Computed values

ordered Sc0.8Al0.2N (space group #139), (110) face, 4.4 Å thick film; GGA-PBEsol; surface formation energy: 1.26 J m-2
ordered Hf0.75Zr0.25O2 (space group #25), substitutional Bi on the Hf site (site 1 of 2), 1/6 substitution; revPBE (remark: doubtful: it includes the strain energy of another functional's geometry); substitution energy: 8.57 eV
In5AlN6 (space group #156), substitutional Se on the N site (site 1 of 6), 1/18 substitution; GGA-PBEsol; substitution energy: 0.65 eV
Fe2CoPt2Ni3 (space group #12), substitutional Zn on the Fe site (site 1 of 2), x_Zn = 25%; GGA-PBE; N(E) within ~0.4 eV of EF: 0.908 states/eV per atom; DOS spin polarization near EF: -49.96 %; cell spin magnetic moment: 16.96 Bohr magnetons; largest local magnetic moment (spin contribution): 2.960 Bohr magnetons